Calculations on triclinic C₁₃H₁₈N₄O₃S [P1̄] with r2SCAN+rVV10 shifted to the HSE06 gap yield an optical absorption edge at 1 μm⁻¹ (direct transitions only) of 3.36 eV, a calculated absorption onset energy minus bandgap of 0.01 eV, an optical absorption edge at 10 μm⁻¹ (direct transitions only) of 3.40 eV, an α_dir(589 nm) of 0.00 per μm and a photovoltaic efficiency limit of a 0.5 μm film from direct optical transitions of 1.8 %.
With r2SCAN shifted to the HSE06 gap, we obtain for trigonal O₆SrTe₂ [P312] an optical absorption edge at 1 μm⁻¹ (direct transitions only) of 3.76 eV, a calculated absorption onset energy minus bandgap of 0.49 eV, an optical absorption edge at 10 μm⁻¹ (direct transitions only) of 3.81 eV, an α_dir(589 nm) of 0.00 per μm and a photovoltaic efficiency limit of a 0.5 μm film from direct optical transitions of 0.3 %.